With PBE+D3(BJ), we obtain for SnAuLi2 (F-43m) an electronic DOS in a window of about ±0.2 eV centered on the Fermi energy of 0.245 states/eV per atom and an average Fermi velocity of 10.75 10⁵ m/s.
Calculations on GaIn2Sc3N6 (R3) with GW (G₀W₀@PBE) yield a calculated Eg^dir of 2.241 eV.
With PBE+U, we obtain for Co2Rb3CsO5 (C2/c) a lattice parameter a of 7.192 Å, a cell parameter along the b axis of 17.85 Å, a lattice parameter c of 7.417 Å and a conventional unit cell angle β of 105.1 °.
With optB86b-vdW, we obtain for MoW5NbTa (R3m) (remark: doubtful: it includes the strain energy of another functional's geometry) an E_form of -0.07 eV/atom.